Computed values

Q: What does r2SCAN give for Ba2PdSn3 [Fmmm]?
A: The principal component of the electric field gradient at the palladium site is 8.10 ×10²¹ V/m², the ηQ(Pd) is 0.06, the abs(CQ) for Pd is 129 MHz and the highest pure quadrupole resonance frequency of palladium is 38.8 MHz.

Task: estimate the r²SCAN+rVV10 result for BiSb5Y8 [I-4].
Answer: principal component of the electric field gradient at the bismuth site 17.3 ×10²¹ V/m², ηQ(Bi) 0.00, abs(CQ) for Bi 176 MHz and highest pure quadrupole resonance frequency of bismuth 29.4 MHz

Q: What does r²SCAN+rVV10 give for BaCuErSe3 [Cmcm]?
A: The principal component of the electric field gradient at the barium site is -1.32 ×10²¹ V/m², the ηQ(Ba) is 0.89, the abs(CQ) for Ba is 7.56 MHz, the highest pure quadrupole resonance frequency of barium is 4.25 MHz, the principal component of the electric field gradient at the copper site is -0.95 ×10²¹ V/m² and the ηQ(Cu) is 0.75.

Q: What does r2SCAN give for CrMnN2 [P6_3/mmc]?
A: The principal component of the electric field gradient at the manganese site is -3.09 ×10²¹ V/m², the ηQ(Mn) is 0.15, the abs(CQ) for Mn is 24.6 MHz, the highest pure quadrupole resonance frequency of manganese is 7.35 MHz, the principal component of the electric field gradient at the chromium site is 1.27 ×10²¹ V/m² and the ηQ(Cr) is 0.70.